Simulation summary

H-transfer step from adsorbed PH<sub>3</sub> to the Rh(111) surface, PH<sub>3</sub>* → PH<sub>2</sub>* + H*
functional: RPBE//rev-vdW-DF2
remark: the saddle is mainly another motion than the bond's breaking
energy barrier for the surface reaction from the adsorbed initial state: 0.17 eV
TS energy vs. gas-phase reactant: -0.97 eV

surface reaction HCN(a) → CH(a) + N(a) on Ru(0001) at a pre-existing CH coverage of 9.8 nm⁻², 1.02 nm² cell
functional: rev-vdW-DF2
remark: this method missed its lab check on clean surfaces' barriers
energy barrier for the surface reaction from the adsorbed initial state: 0.80 eV
reverse barrier referenced to the products adsorbed separately: 1.47 eV
ΔE<sub>TS</sub> relative to the clean surface (gas-phase reference for both): 0.80 eV

Ir(111): cyclo[C(CH<sub>3</sub>)N(CH<sub>3</sub>)SiHN(CH<sub>3</sub>)]* → cyclo[C(CH<sub>3</sub>)N(CH<sub>3</sub>)SiN(CH<sub>3</sub>)]* + H*
functional: r²SCAN+rVV10//rev-vdW-DF2
remark: the same calculation in rev-vdW-DF2 missed its lab check
energy barrier for the surface reaction from the adsorbed initial state: 1.18 eV

reaction Mo((CH3)3CN)2(C2H4)Cl* → Mo((CH3)3CN)2Cl* + C2H4* on Mo(110)
functional: rev-vdW-DF2
remark: this method missed its lab check
energy barrier for the surface reaction from the adsorbed initial state: 0.21 eV